[PBEsol on HSE06 geometries] HZO [#7], Sc_{Hf}–Si_{Hf} complex, polar orthorhombic phase, Hf and Zr in alternate (001) planes, charge 0, spin 1/2, about C1 symmetry, nucleus: Hf with 7 O at 2.10 to 2.23 Å, 3.63 Å from the atom with the most spin (remark: a lower, rearranged state exists; the isotropic part lacks core polarization): isotropic hyperfine coupling constant of ¹⁷⁷Hf = -8.83 MHz, dipolar ¹⁷⁷Hf hyperfine coupling constant T (A∥ = a_iso + 2T) = 0.21 MHz